DFT results

At the OFR2 level, Ti4IrNiAl6 in Imm2 shows a density of states within about 0.4 eV of the Fermi energy of 0.677 states/eV per atom.
At the DFT-LDA level, Y₅Ti₃N₈ in R3̄m, no. 166 (uniaxial [11̄00] strain of +1.6%) shows a density of states within about 0.4 eV of the Fermi energy of 0.286 states/eV per atom.
According to MS-B86bl, Mo5Ge3 in I4/mcm has a density of states within about 0.4 eV of the Fermi energy of 0.658 states/eV per atom.
According to HSE06 hybrid DFT, Ni₄V₂Ge₅ in Ibam, no. 72 (uniaxial [100] strain of +1%) has a density of states within about 0.4 eV of the Fermi energy of 0.421 states/eV per atom.
At the MS-PBEl level, Y₂Cu₄As₅ in I4/mmm, no. 139 (uniaxial [110] strain of +1.6%) shows a density of states within about 0.4 eV of the Fermi energy of 0.297 states/eV per atom.
According to DFT-LDA, BaSrCr₄O₈ in P3̄1m, no. 162 has a density of states within about 0.4 eV of the Fermi energy of 0.493 states/eV per atom, a spin polarisation in the vicinity of the Fermi level of 76.25 % and a largest on-site spin moment of 2.694 Bohr magnetons.
According to DFT (PBEsol), Ti3MoCo2 in P-3m1 (on the lattice of Ti3MoRh2) has a density of states within about 0.4 eV of the Fermi energy of 0.767 states/eV per atom and a spin polarisation in the vicinity of the Fermi level of 8.77 %.
At the DFT (PBEsol) level, VPbO2 in R-3m (spins parallel) shows a density of states within about 0.4 eV of the Fermi energy of 0.731 states/eV per atom, a spin polarisation in the vicinity of the Fermi level of 90.08 % and a largest on-site spin moment of 1.359 Bohr magnetons.
At the DFT (PBEsol) level, ZrCo2Al in Fm-3m shows a density of states within about 0.4 eV of the Fermi energy of 0.593 states/eV per atom, a spin polarisation in the vicinity of the Fermi level of 31.69 % and a largest on-site spin moment of 0.567 Bohr magnetons.
According to TPSS, MoCo₂Pt in I4/mmm, no. 139 (pressure: 10 GPa) has a density of states within about 0.4 eV of the Fermi energy of 1.049 states/eV per atom and a largest on-site spin moment of 1.021 Bohr magnetons.
At the DFT-LDA level, W₃GaC₂ in P6₃/mmc, no. 194 (-0.8% biaxial strain parallel to (0001)) shows a density of states within about 0.4 eV of the Fermi energy of 0.609 states/eV per atom.
According to r2SCAN meta-GGA, W₄Cr₉ in R3̄m, no. 166 (-0.8% biaxial strain parallel to (0001)) has a density of states within about 0.4 eV of the Fermi energy of 1.018 states/eV per atom, an E_strained − E_unstrained of 2.835 meV per atom and a direction-averaged in-plane stress σip (positive for tension) of -4.373 GPa.